| Crystal | Symmetry | Theory | Result |
|---|---|---|---|
| BiSn₅Se₆ | C2/m, no. 12 | r2SCAN+rVV10 | Se 4p electron count per atom (filled states) 4.5; barycentre of the filled part of the Se 4p band referenced to the Fermi energy -3.98 eV |
| C₁₆H₁₂N₂O₆Zn | P1̄, no. 2 | r2SCAN+rVV10 | N 2p electron count per atom (filled states) 3.6; occupied N 2p band centre relative to the VBM -4.43 eV; H 1s electron count per atom (filled states) 0.6; occupied H 1s band centre relative to the VBM -6.00 eV; Zn 3d electron count per atom (filled states) 10; occupied Zn 3d band centre relative to the VBM -4.10 eV |
| ordered Zn₂Ga₀.₅Al₀.₅ | F4̄3m, no. 216 | r2SCAN meta-GGA | Al 3p electron count per atom (filled states) 2.7; barycentre of the filled part of the Al 3p band referenced to the Fermi energy -4.22 eV |
| KHCO2 | Cmcm | r2SCAN meta-GGA | O 2p electron count per atom (filled states) 4.8; occupied O 2p band centre relative to the VBM -2.48 eV |